First-principles data

P63/mmc NiSb(0001)/Pn-3m Cu2O(111) / r2SCAN+rVV10 with HSE06 band edges (remark: this method failed a lab check: a barrier's change between two metals on one substrate) / n-type Schottky barrier: 0.947 eV / p-type Schottky barrier: 1.01 eV
Fm-3m Au(100)/I41/amd HfSiO4(110) / r2SCAN+rVV10 with HSE06 band edges (remark: this method failed a lab check: a barrier's change between two metals on one substrate) / n-type Schottky barrier: 2.39 eV / p-type Schottky barrier: 4.90 eV